[r2SCAN+rVV10, averaged at 300 K] tellurium pentoxide [P2_1]: mean hole mass = 3.63 mₑ